Co3Au3O8 [R32] by PET-OMat-S (machine-learned potential) => volume per atom 12.5 Å3/atom